First-principles data

- InGaZnO₄ (IGZO) (#10), Co_Ga, ordered-cation model, N↑ − N↓ equivalent to 4 μB at q = 0 and 3 μB at q = -1: r2SCAN meta-GGA (remark: such barriers missed their lab check, and real ones can be far lower) classical thermal barrier for electron capture from the 1D configuration-coordinate model, starting charge state 0 0.11 eV, Marcus activation energy for electron capture by the defect in charge state 0 0.10 eV, Marcus activation energy for hole capture by the defect in charge state -1 0.16 eV
- wurtzite gallium(III) nitride (#186), Vac_Ga–Mn_Ga complex, M_tot = 3 μ_B at q = -2, M_tot = 4 μ_B at q = -3: HSE06 hybrid DFT (remark: such barriers missed their lab check, and real ones can be far lower) classical thermal barrier for electron capture from the 1D configuration-coordinate model, starting charge state -2 0.01 eV, Marcus activation energy for electron capture by the defect in charge state -2 0.02 eV, Marcus activation energy for hole capture by the defect in charge state -3 1.04 eV
- beta-gallium(III) oxide, Fe_Ga, gallium site having 6 oxygen neighbours, mean distance 2.00 Å, excess of spin-up over spin-down worth 4 μB at charge +1 and 5 μB at charge 0: DD-r²SCAN (remark: the spin is unsure; the carrier changes its orbital on the way; such barriers missed their lab check, and real ones can be far lower) classical thermal barrier for electron capture from the 1D configuration-coordinate model, starting charge state +1 1.92 eV
- diamond cubic Si (Fd-3m), Sn on Si's site next to interstitial Si, net spin 0 μB at charge +2 and 1 μB at charge +1: DD-r²SCAN (remark: one charge is never the lowest (negative U); the carrier changes its orbital on the way; such barriers missed their lab check, and real ones can be far lower) classical h⁺ capture barrier (CCD curve crossing, q_initial = +1) 0.09 eV
- bixbyite In2O3 (Ia-3), Fe on In's site, on the In site with 6 O neighbours at a mean 2.19 Å, net spin 4 μB at charge +1 and 5 μB at charge 0: DD-r²SCAN (remark: the host also self-traps holes; from an extrapolated curve; such barriers missed their lab check, and real ones can be far lower) classical h⁺ capture barrier (CCD curve crossing, q_initial = 0) 0.02 eV
- beta-silicon nitride, O_N, nitrogen site having 3 silicon neighbours, mean distance 1.73 Å, excess of spin-up over spin-down worth 1 μB at charge 0 and 0 μB at charge -1: HISS (remark: one charge is never the lowest (negative U); such barriers missed their lab check, and real ones can be far lower) classical thermal barrier for electron capture from the 1D configuration-coordinate model, starting charge state 0 0.14 eV, Marcus activation energy for electron capture by the defect in charge state 0 0.13 eV, classical h⁺ capture barrier (CCD curve crossing, q_initial = -1) 2.42 eV, Marcus activation energy for hole capture by the defect in charge state -1 1.77 eV
- alpha-quartz SiO2 (P3221), S on O's site next to a vacancy of O, net spin 1 μB at charge +1 and 0 μB at charge 0, in a metastable form at charge +1: HSE06 hybrid DFT (remark: one charge is never the lowest (negative U); such barriers missed their lab check, and real ones can be far lower) classical h⁺ capture barrier (CCD curve crossing, q_initial = 0) 0.14 eV, Marcus activation energy for hole capture by the defect in charge state 0 0.09 eV
- m-hafnia, Mg_Hf, M_tot = 1 μ_B at q = +1, M_tot = 0 μ_B at q = 0: r2SCAN meta-GGA (remark: the same atoms are lower as another defect; such barriers missed their lab check, and real ones can be far lower) classical thermal barrier for electron capture from the 1D configuration-coordinate model, starting charge state +1 1.94 eV
- monoclinic zirconium dioxide (#14), Re_Zr, total magnetic moment 2 μB for q = -1 and 1 μB for q = -2, metastable configuration at q = -2: HSE06 hybrid DFT (remark: one charge is never the lowest (negative U); the carrier changes its orbital on the way; from an extrapolated curve; such barriers missed their lab check, and real ones can be far lower) classical thermal barrier for electron capture from the 1D configuration-coordinate model, starting charge state -1 0.22 eV, Marcus activation energy for electron capture by the defect in charge state -1 0.23 eV
- 4H-silicon carbide (#186), Hg_Si, Si_h site, net magnetic moment 1 μB when the charge is -1 and 0 μB when it is -2: HISS (remark: from an extrapolated curve; such barriers missed their lab check, and real ones can be far lower) classical h⁺ capture barrier (CCD curve crossing, q_initial = -2) 1.93 eV
- ordered Hf₀.₅Zr₀.₅O₂ (#7), Ga_Hf, total magnetic moment 2 μB for q = +1 and 1 μB for q = 0, metastable configuration at q = +1: HISS (remark: the same atoms are lower as another defect; the host also self-traps holes; such barriers missed their lab check, and real ones can be far lower) classical h⁺ capture barrier (CCD curve crossing, q_initial = 0) 0.03 eV, Marcus activation energy for hole capture by the defect in charge state 0 0.03 eV
- α-aluminum oxide, Auᵢ, total magnetic moment 0 μB for q = +3 and 1 μB for q = +2, metastable configuration at q = +2: HISS (remark: the same atoms are lower as another defect; one vibration describes it poorly; such barriers missed their lab check, and real ones can be far lower) classical h⁺ capture barrier (CCD curve crossing, q_initial = +2) 0.77 eV